the gas-phase EI fragmentation CH3CF3 + e⁻ → [CH3CF2]⁺ + F + 2e⁻ (parent molecule: 1,1,1-trifluoroethane) was studied in ωB97M-V//ωB97X-D3(BJ), where its thermochemical threshold energy at 0 K equals 13.09 eV. free-standing 2H-MoTe2 monolayer with Pd at the Mo site was studied in hybrid DFT (HSE06) (remark: a hybrid suits the metal reservoir poorly; not checked against measurements), where its formation energy when neutral (from fcc Pd and bcc Mo) equals 1.85 eV. SiH2F2* -> SiHF2* + H* on δ-Ni2Si(100) with Ni termination, in the b < a < c setting was studied in RPBE//rev-vdW-DF2 (remark: it probably has a faster way to split), where its activation barrier from the adsorbed reactant equals 0.03 eV and its energy of the transition state relative to the gas-phase reactant equals -1.12 eV. Within LDA + Kubo-Greenwood on PBEsol geometries, randomly located copper vacancy defects (V_Cu) in Cu-Al compound CuAl (space group No. 12) (c = 12.0/100 per lattice site, or 24% relative to Cu sites only, static ions, directional average) (remark: not checked against measurements) is found to have a residual resistivity of 24.7 μΩ cm and a residual resistivity per defect concentration of 2.1 μΩ cm per % of sites. Within DFT (PBEsol), antisite silicon on the titanium sublattice in C54-titanium disilicide (remark: not checked against measurements) is found to have a relaxation volume of -0.2 Å³, a slope of the formation energy with tensile biaxial strain in the (001) plane of 54 meV/% and a slope of the formation energy with tensile strain under uniaxial stress along [100] of 44 meV/%. Within DFT (r2SCAN), an O vacancy with added N near the interface of amorphous HfO2 on amorphous InGa3Zn2O8 (2.5 Å into the amorphous InGa3Zn2O8 from interface 1) (remark: one site in one model; a metastable level in HSE06; the glass itself may hold the carrier; includes a wider rearrangement of the stack; the same calculation in HSE06 missed its lab check) is found to have a transition level above valence band of amorphous InGa3Zn2O8 (+3/+2) of 1.41 eV and a transition level above valence band of amorphous InGa3Zn2O8 (+2/+1) of 1.14 eV. perovskite-type SrTiO3 with 1 Zn on the Ti sublattice and 1 vacancy on the O sublattice per 4 formula units (lowest-energy configuration found, zero stress, space group Cm, pseudocubic axes with a ≤ b ≤ c) was studied in r²SCAN+rVV10 (remark: not checked against measurements; its symmetry isn't settled; omits the quantum motion that keeps real SrTiO3 non-polar; includes local shifts around the defects), where its mean polar displacement of Ti along a equals 0.014 Å, its mean polar displacement of Ti along b equals 0.000 Å and its mean polar displacement of Ti along c equals 0.130 Å. Within ωB97M-V//ωB97X-D3(BJ), the gas-phase dissociation GeCl3(OSiMe3) → GeCl2(OSiMe3) + Cl (remark: not checked against measurements) is found to have a bond dissociation energy at 0 K of 3.90 eV.